First-principles data

[HSE06] zincite (ZnO), nitrogen–vacancy defect pair (N_O–V_Zn), charge +1, spin 1, about C1 symmetry, nucleus: Zn with 3 O at 1.92 to 1.94 Å and 1 N at 2.16 Å, 2.16 Å from the atom with the most spin (remark: the isotropic part lacks core polarization): isotropic ⁶⁷Zn hyperfine coupling a = 16.3 MHz, axial ⁶⁷Zn hyperfine coupling b (A∥ = a + 2b) = 3.10 MHz